Computed values

With r²SCAN, we obtain for the (103) facet of Mn2Ni [I4/mmm] a surface energy of 1.66 J/m2.
With r²SCAN, we obtain for the (104) facet of YRh2Si2 [I4/mmm] a surface energy of 1.79 J/m2.
With r²SCAN, we obtain for the (010) facet of AlSn15O32 [Fmmm] a surface energy of 1.29 J/m2.
Calculations on the (14-50) surface of Zr3Pd4 [R-3] with r2SCAN+rVV10 yield a surface energy of 1.83 J/m2.
Calculations on the (20-3) surface of Na2CuTaSe4 [C2/c] with r²SCAN (remark: perhaps lowered by a distortion) yield a surface energy of 0.12 J/m2.
Calculations on the (120) surface of Hg8Cd7NiO16 [C2/m] with r²SCAN yield a surface energy of 0.42 J/m2.
Calculations on the (110) facet of Ag16Al15BSe8S24 [P1] with r²SCAN yield a surface energy of 0.54 J/m2.
With r2SCAN+rVV10, we obtain for the (101) facet of chalcopyrite AuInTe2 a surface energy of 0.43 J/m2.
Calculations on the (100) facet of NaRh4As12 [Im-3] with r2SCAN+rVV10 yield a surface energy of 1.08 J/m2.
Calculations on the (100) facet of Zn16PbSi16Sb31 [C2] with r²SCAN yield a surface energy of 0.68 J/m2.
Calculations on the (20-1) facet of Sr4LaO(BO3)3 [Cm] with r²SCAN yield a surface energy of 0.66 J/m2.
With r²SCAN, we obtain for the (310) facet of SrCu4Au8 [I4/mmm] a surface energy of 1.07 J/m2.
With r²SCAN, we obtain for the (331) facet of LiIn [Fd-3m] a surface energy of 0.56 J/m2.
With r²SCAN, we obtain for the (110) facet of garnet-type Ca3In2Ge3O12 a surface energy of 2.23 J/m2.
With r²SCAN, we obtain for the (001) facet of Cu11In9 [P2/m] a surface energy of 0.96 J/m2.
With r²SCAN, we obtain for the (201) facet of Ba2LuCuO4 [P4/mmm] (remark: may be polar) a surface energy of 0.90 J/m2.